Calculated properties

r²SCAN+rVV10 predicts that C13H11ClO3 [No. 4] has a C 2p electron count per atom (filled states) of 2.7, a DOS-weighted average of E − E_VBM over occupied C 2p states of -5.12 eV, a H 1s electron count per atom (filled states) of 0.7, a DOS-weighted average of E − E_VBM over occupied H 1s states of -5.75 eV, an O 2p electron count per atom (filled states) of 4.5 and a DOS-weighted average of E − E_VBM over occupied O 2p states of -3.99 eV.
r²SCAN gives La4Sn2As [No. 122] a La 5d electron count per atom (filled states) of 2.0, a lanthanum 5d band centre (filled states only, Fermi level at zero) of -1.99 eV, a La 4f electron count per atom (filled states) of 0.1, a lanthanum 4f band centre (filled states only, Fermi level at zero) of -1.47 eV, a Sn 5s electron count per atom (filled states) of 1.3 and a tin 5s band centre (filled states only, Fermi level at zero) of -7.00 eV.
r²SCAN predicts that AgGa3 [Pm-3m] has an Ag 4d electron count per atom (filled states) of 9.7, a silver 4d band centre (filled states only, Fermi level at zero) of -5.25 eV, a Ga 4s electron count per atom (filled states) of 1.3, a gallium 4s band centre (filled states only, Fermi level at zero) of -5.45 eV, a Ga 4p electron count per atom (filled states) of 1.9 and a gallium 4p band centre (filled states only, Fermi level at zero) of -4.26 eV.
r²SCAN gives NbMnPd4 [No. 12] a Nb 4d electron count per atom (filled states) of 4.1, a niobium 4d band centre (filled states only, Fermi level at zero) of -2.61 eV, a Mn 3d electron count per atom (filled states) of 5.4, a manganese 3d band centre (filled states only, Fermi level at zero) of -3.22 eV, a Pd 4d electron count per atom (filled states) of 9.3 and a palladium 4d band centre (filled states only, Fermi level at zero) of -3.14 eV.
r²SCAN predicts that Sc2ZrRh4Zn [No. 166] has a Zn 3d electron count per atom (filled states) of 10 and a zinc 3d band centre (filled states only, Fermi level at zero) of -7.23 eV.
r²SCAN predicts that Ni8Ge2Si [No. 12] has a Ni 3d electron count per atom (filled states) of 8.9, a nickel 3d band centre (filled states only, Fermi level at zero) of -1.99 eV, a Ge 4s electron count per atom (filled states) of 1.5, a germanium 4s band centre (filled states only, Fermi level at zero) of -9.94 eV, a Ge 4p electron count per atom (filled states) of 3.1 and a germanium 4p band centre (filled states only, Fermi level at zero) of -4.69 eV.
r²SCAN predicts that La3Rh2In4 [No. 174] has a La 5d electron count per atom (filled states) of 2.2, a lanthanum 5d band centre (filled states only, Fermi level at zero) of -2.09 eV, a La 4f electron count per atom (filled states) of 0.2, a lanthanum 4f band centre (filled states only, Fermi level at zero) of -1.51 eV, a Rh 4d electron count per atom (filled states) of 8.4 and a rhodium 4d band centre (filled states only, Fermi level at zero) of -2.14 eV.
r²SCAN predicts that KVO2(SO4) [No. 19] has a K 3p electron count per atom (filled states) of 6.0, a DOS-weighted average of E − E_VBM over occupied K 3p states of -10.64 eV, a V 3d electron count per atom (filled states) of 2.9, a DOS-weighted average of E − E_VBM over occupied V 3d states of -3.14 eV, a S 3p electron count per atom (filled states) of 1.2 and a DOS-weighted average of E − E_VBM over occupied S 3p states of -5.93 eV.